Calculated properties

VPt2S6 (C2/m) by rVV10 => volume 20 Å³ per atom
orthorhombic TiW3C4 (Amm2) by r2SCAN+SOC => volume 10 Å³ per atom
cubic Pd3Co (Pm-3m) by EAM (force field) => volume 14 Å³ per atom
hexagonal AlGaInP3 (P63mc) by GAM => volume 22 Å³ per atom